First-principles data

Q: What does r²SCAN+rVV10 give for Cs₂LiAmCl₆ [Fm3̄m]?
A: The size of the spin moment per americium atom with spin-orbit interaction included is 5.52 μ_B and the total spin magnetic moment with spin-orbit coupling is 5.83 μB per formula unit.

Q: What does r²SCAN+rVV10 give for RbYPuBr₆ [P3̄1c]?
A: The size of the spin moment per plutonium atom with spin-orbit interaction included is 5.28 μ_B and the total spin magnetic moment with spin-orbit coupling is 5.86 μB per formula unit.

Task: estimate the r²SCAN+U result for CaLaFeSbO₆ [P1].
Answer: size of the spin moment per iron atom with spin-orbit interaction included 3.43 μ_B

Task: estimate the r²SCAN+U result for CrTaO5 [Pnma].
Answer: size of the spin moment per chromium atom with spin-orbit interaction included 0.79 μ_B and total spin magnetic moment with spin-orbit coupling 1.00 μB per formula unit

Task: estimate the r²SCAN+U result for PuVF₆ [C2/m].
Answer: size of the spin moment per plutonium atom with spin-orbit interaction included 4.23 μ_B, size of the spin moment per vanadium atom with spin-orbit interaction included 1.56 μ_B and total spin magnetic moment with spin-orbit coupling 6.85 μB per formula unit

Task: estimate the r²SCAN+U result for SrPuIrO₆ [P3̄1c].
Answer: size of the spin moment per plutonium atom with spin-orbit interaction included 2.72 μ_B and size of the spin moment per iridium atom with spin-orbit interaction included 0.72 μ_B

Task: estimate the DFT-r2SCAN result for UCrGa2 [P21/m].
Answer: size of the spin moment per uranium atom with spin-orbit interaction included 0.86 μ_B and size of the spin moment per chromium atom with spin-orbit interaction included 0.44 μ_B

Q: What does r²SCAN+U give for RbPuV₂O₈ [C2/m]?
A: The size of the spin moment per plutonium atom with spin-orbit interaction included is 2.57 μ_B and the total spin magnetic moment with spin-orbit coupling is 2.85 μB per formula unit.

Task: estimate the r²SCAN+rVV10 result for RbCuPaSe₃ [Cmcm].
Answer: size of the spin moment per protactinium atom with spin-orbit interaction included 0.89 μ_B

Task: estimate the r²SCAN+U result for TlSrCrF₆ [Imma].
Answer: size of the spin moment per chromium atom with spin-orbit interaction included 2.39 μ_B and total spin magnetic moment with spin-orbit coupling 3.00 μB per formula unit

Task: estimate the DFT-r2SCAN result for Co₂Ni₃Pt₃ [Immm].
Answer: size of the spin moment per cobalt atom with spin-orbit interaction included 2.10 μ_B, size of the spin moment per nickel atom with spin-orbit interaction included 0.82 μ_B, size of the spin moment per platinum atom with spin-orbit interaction included 0.35 μ_B and total spin magnetic moment with spin-orbit coupling 7.20 μB per formula unit

Task: estimate the DFT-r2SCAN result for FePt₃Cu [C2/c].
Answer: size of the spin moment per iron atom with spin-orbit interaction included 3.41 μ_B and total spin magnetic moment with spin-orbit coupling 4.05 μB per formula unit

Task: estimate the DFT-r2SCAN result for Li₂MnPoO₆ [Pnn2].
Answer: size of the spin moment per manganese atom with spin-orbit interaction included 2.44 μ_B

Task: estimate the DFT-r2SCAN result for Sc₂IrO₆ [P4₂/mnm].
Answer: size of the spin moment per iridium atom with spin-orbit interaction included 1.02 μ_B and size of the spin moment per oxygen atom with spin-orbit interaction included 0.14 μ_B

Task: estimate the DFT-r2SCAN result for CaScPu₂O₈ [Pmmn].
Answer: size of the spin moment per oxygen atom with spin-orbit interaction included 0.09 μ_B and total spin magnetic moment with spin-orbit coupling 4.73 μB per formula unit

Q: What does DFT-r2SCAN give for Cs₃ReCl₂F₆ [C2/m]?
A: The size of the spin moment per rhenium atom with spin-orbit interaction included is 0.88 μ_B and the total spin magnetic moment with spin-orbit coupling is 1.93 μB per formula unit.